Calculated properties

1. vanadium on S's site in free-standing monolayer 2H-WS2: HSE06 (remark: such values missed their lab check) (+/0) defect level above the top of the valence band 0.57 eV, (+/0) defect level below the bottom of the conduction band 1.80 eV, vacuum-referenced (+1/0) charge transition level -5.55 eV, (0/−) defect level above the top of the valence band 1.85 eV, (0/−) defect level below the bottom of the conduction band 0.51 eV, vacuum-referenced (0/-1) charge transition level -4.26 eV
2. an extra Ir atom in amorphous SiO2, mean over cells' lowest sites: PBEsol on r2SCAN geometries (remark: not checked against measurements; a learned potential made the glass; inside a band) (3+/2+) defect level above the top of the valence band -0.64 eV
3. zirconia (P4_2/nmc), N replacing O: r2SCAN with HSE06 band edges (remark: an unsure finite-size correction; the host's gap may be too narrow; this method missed its lab check) (5+/4+) defect level above the top of the valence band 1.39 eV, (5+/4+) defect level below the bottom of the conduction band 4.32 eV
4. β-silicon nitride (P6_3/m), Mn replacing Si, M_tot = 2 μ_B at q = +1, M_tot = 3 μ_B at q = 0: HSE06 (+/0) defect level above the top of the valence band 0.62 eV, (+/0) defect level below the bottom of the conduction band 5.14 eV
5. wurtzite GaN (P63mc), interstitial Rh, in its lowest form at each charge: r2SCAN (remark: not checked against measurements) (+/0) defect level above the top of the valence band 1.29 eV, pressure coefficient of the (+1/0) charge transition level with respect to the valence band edge 21 meV/GPa, rate of change with pressure of EC − ET for the (+1/0) level 15 meV/GPa
6. In3AlAs4 (P-43m), interstitial B, an ordered alloy: r2SCAN+rVV10 with HSE06 band edges + a hydrogenic model with r2SCAN's band mass (remark: a lower state may be missing; spin-orbit coupling matters here, and is left out) (+/0) defect level above the top of the valence band 1.03 eV, (+/0) defect level below the bottom of the conduction band 0.00 eV
7. β-MoSi2 (P6222), Bi on Si's site: DD-RSH-CAM + a hydrogenic model with r2SCAN's band mass (remark: an unsure finite-size correction; spin-orbit coupling matters here, and is left out; this method missed its lab check) (+/0) defect level above the top of the valence band 0.36 eV, (+/0) defect level below the bottom of the conduction band 0.00 eV
8. rhombohedral antimony telluride (R-3m), Na interstitial: DD-RSH-CAM + a hydrogenic model with r2SCAN's band mass (remark: an unsure finite-size correction; a lower state may be missing; spin-orbit coupling matters here, and is left out; this method missed its lab check) (+/0) defect level above the top of the valence band 0.28 eV, (+/0) defect level below the bottom of the conduction band 0.00 eV
9. interstitial Ni atom in amorphous hydrogenated silicon carbonitride, a-SiCN:H, containing 39 at.% H, mean of per-cell minimum-energy sites: PBEsol on r2SCAN geometries (remark: not checked against measurements; the glass is a bond-switching model) (+/0) defect level above the top of the valence band 0.79 eV, (0/−) defect level above the top of the valence band 2.59 eV
10. Cu2O (Pn-3m), interstitial Zn: r2SCAN with HSE06 band edges (remark: a lower state may be missing; spin-orbit coupling matters here, and is left out) (+/0) defect level above the top of the valence band 1.04 eV, (+/0) defect level below the bottom of the conduction band 1.00 eV
11. magnesium oxide, K interstitial: HSE06 + a hydrogenic model with r2SCAN's band mass (remark: a lower state may be missing; the host's gap may be too narrow; this method missed its lab check) (+/0) defect level above the top of the valence band 6.49 eV, (+/0) defect level below the bottom of the conduction band 0.05 eV
12. anatase (titanium dioxide), Li interstitial: DD-RSH-CAM + a hydrogenic model with r2SCAN's band mass (remark: a lower state may be missing; this method missed its lab check) (+/0) defect level above the top of the valence band 4.66 eV, (+/0) defect level below the bottom of the conduction band 0.00 eV
13. zinc telluride, F interstitial: r2SCAN+rVV10 with HSE06 band edges (remark: a lower state may be missing; spin-orbit coupling matters here, and is left out) (+/−) defect level above the top of the valence band 0.27 eV, (+/−) defect level below the bottom of the conduction band 2.06 eV
14. germanium, Cu substitutional, M_tot = 1 μ_B at q = 0, M_tot = 2 μ_B at q = -1: DD-r2SCAN (remark: the spin is unsure; depends on the cell's size) (0/−) defect level above the top of the valence band 0.15 eV, (0/−) defect level below the bottom of the conduction band 0.55 eV; vs experimental value: Ge (Fd-3m): defect level above the valence band 0.32 eV (for Cu, acceptor), defect level below the conduction band 0.26 eV (for Cu, acceptor)
15. tetragonal rutile tin dioxide, Ga–vacancy complex (Ga_Sn–v_O), ground-state structure at each charge state q: DD-r2SCAN (remark: its two charges lie on unlike sites or axes; not checked against measurements) (2+/+) defect level above the top of the valence band 0.72 eV, pressure coefficient of the (+2/+1) charge transition level with respect to the valence band edge -11 meV/GPa, rate of change with pressure of EC − ET for the (+2/+1) level 64 meV/GPa
16. single Sn vacancy in a freestanding SnO monolayer: dielectric-dependent range-separated hybrid r2SCAN (remark: the defect holds the carrier little better than the perfect sheet does; the same atoms are lower as another defect; an unsure charge correction; such values missed their lab check) (2+/+) defect level above the top of the valence band 0.51 eV, (2+/+) defect level below the bottom of the conduction band 5.11 eV, vacuum-referenced (+2/+1) charge transition level -6.54 eV